Computed values

Formula & Case & Method & Remark & E$_{B}$ of occupied level 13 (numbered from the HOMO, degenerate levels grouped) [eV] & E$_{B}$ of occupied level 14 (numbered from the HOMO, degenerate levels grouped) [eV] & E$_{B}$ of occupied level 15 (numbered from the HOMO, degenerate levels grouped) [eV] & E$_{B}$ of occupied level 16 (numbered from the HOMO, degenerate levels grouped) [eV] & E$_{B}$ of occupied level 17 (numbered from the HOMO, degenerate levels grouped) [eV] & E$_{B}$ of occupied level 18 (numbered from the HOMO, degenerate levels grouped) [eV] \\
\hline
gaseous WCl5(NHMe2) & name: pentachloro(dimethylamine)tungsten & G0W0@ωB97X-D3(BJ)//ωB97X-D3(BJ) & not checked against measurements & 13.6 & 14.0 & 14.0 & 14.6 & 14.7 & 15.1 \\